Computed values

DD-r2SCAN run on rhombohedral perovskite lanthanum aluminium oxide, silicon-nitrogen pair (SiAl–NO), most favourable atomic arrangement for each defect charge (remark: rough, as the host's stress is far from linear; not checked against measurements) finished: pressure coefficient of the transition level's height above the valence band (+4/+1) = -36 meV/GPa, pressure coefficient of the transition level's depth below the conduction band (+4/+1) = 27 meV/GPa